1. orthorhombic manganese tetraboride (Pnnm), spins alternating (110) planes: DFT (PBE) DOS within ~0.4 eV of EF 0.198 states/eV per atom, highest spin magnetic moment among all atomic sites 0.644 μB, energy referenced to the solution from a ferromagnetic initial guess -5.88 meV per Mn atom